Computed values

HSE06 ΔSCF on r²SCAN+rVV10 geometries predicts that a surface N atom (bonded to 2 H and Al, and to Si of the adsorbate; 0.1 Å above the adsorbate-free surface's top heavy atom; one of 2 alike) beside intact adsorbed SiCl4 on (10-10) surface of AlN with one NH2 group bound to each outermost aluminum atom and one hydrogen atom to each outermost nitrogen atom (1.08 nm⁻² coverage) (remark: its lab check passed, but had no case like this) has a core-level N 1s binding energy (from the vacuum level of the adsorbate-free surface, calibrated to one measured line) of 403.11 eV and a core-level N 1s binding-energy shift (relative to the substrate's own line) of 2.17 eV. HSE06 ΔSCF on r²SCAN+rVV10 geometries gives an N atom (in a molecule with no bond to the surface; bonded to 2 C and Zr; one of 4 alike) of intact adsorbed Zr(NEtMe)4 on α-cristobalite SiO2(101) surface with 2.4 OSi(CH3)3 and 2.4 OH groups per nm² (0.61 nm⁻² coverage) (remark: its lab check passed, but had no case like this; one of several forms of this termination) a core-level N 1s binding energy (from the vacuum level of the adsorbate-free surface, calibrated to one measured line) of 401.89 eV. PBEsol ΔSCF on r²SCAN+rVV10 geometries predicts that a surface N atom (bonded to 3 Si; 0.4 Å below the adsorbate-free surface's top heavy atom) beside reacted CF4 (split into CF2 (on N) and 2 × F (on Si)) on pristine (0001) facet of β-phase Si3N4 (0.67 nm⁻² coverage) (remark: its lab check passed, but had no case like this; the surface is metastable, as it has a lower form; other products may be lower) has a core-level N 1s binding energy (from the vacuum level of the adsorbate-free surface, calibrated to one measured line) of 403.61 eV and a core-level N 1s binding-energy shift (relative to the substrate's own line) of 0.80 eV. HSE06 ΔSCF on r²SCAN+rVV10 geometries predicts that an N atom (in C9H17HfN2; bonded to 2 C and Hf; one of 2 alike) of reacted HfCp(NMe2)3 (split into C9H17FHfN2 (with F from the slab, with no bond to the surface) and C2H6N (on Si)) on F-terminated Si(100)-(2×1) (one F per dimer atom) (0.85 nm⁻² coverage) (remark: its lab check passed, but had no case like this; other products may be lower) has a core-level N 1s binding energy (from the vacuum level of the adsorbate-free surface, calibrated to one measured line) of 403.47 eV. HSE06 ΔSCF on r²SCAN+rVV10 geometries gives an N atom (bonded to H and 2 Si, and to Hf of the surface) of intact adsorbed SiMe3(NHSiMe3) on a-HfO2 (6.7 F/nm²) (0.84 nm⁻² coverage) (remark: its lab check passed, but had no case like this; one small patch, and a learned potential made the glass; the surface is metastable, as it has a lower form) a core-level N 1s binding energy (from the vacuum level of the adsorbate-free surface, calibrated to one measured line) of 404.11 eV.